Task: estimate the PBEsol result for Pt$_{3}$Cr in P6$_{3}$/mmc (↑↑↓↓ spin order).
Answer: net spin moment 0.00 μ_B/atom
Experiment gives Pt3Cr (Cu3Au type, Pm-3m) a saturation moment per atom of 0.545 μB (0 K, ordered state).

Task: estimate the HISS result for Pt4NiAl2Co3 in Amm2.
Answer: net spin moment 0.75 μ_B/atom

Q: What does HSE06 give for NiMgO$_{2}$ in P4/mmm?
A: The net spin moment is 0.50 μ_B/atom.

Task: estimate the r²SCAN result for CoCaS$_{2}$O$_{8}$ in C2/m.
Answer: net spin moment 0.25 μ_B/atom

Q: What does LDA give for Ti2MnF9 in P-3m1?
A: The net spin moment is 0.50 μ_B/atom.

Task: estimate the PBEsol+SOC result for ZrTiCoSi2 in I-4m2.
Answer: net spin moment 0.22 μ_B/atom

Task: estimate the v2-sregTM result for Cu$_{2}$Fe$_{5}$Cr in I4/mmm (remark: doubtful).
Answer: net spin moment 0.81 μ_B/atom

Task: estimate the HISS result for HgFe$_{4}$Ta in F$\bar{4}$3m (using the TaFe$_{4}$Zn cell parameters).
Answer: net spin moment 1.62 μ_B/atom

Task: estimate the BEEF-vdW result for SnGa$_{2}$Co$_{3}$Ge in C2/c (ferromagnetic order).
Answer: net spin moment 0.15 μ_B/atom

Task: estimate the LAK result for NbRuCoIr in F-43m.
Answer: net spin moment 0.86 μ_B/atom

Task: estimate the PBEsol+SOC result for CrN in I4/mmm (-3% uniaxial strain along [100]).
Answer: net spin moment 0.00 μ_B/atom

Q: What does OFR2 give for Ir$_{3}$Cr in Pm$\bar{3}$m (ε_[111] = -0.75%, uniaxial)?
A: The net spin moment is 0.31 μ_B/atom.